Computed values

DFT-r2SCAN run on MoSTe [F4̄3m, cubic] finished: average DOS within approximately ±0.4 eV of the Fermi level = 0.672 states/eV per atom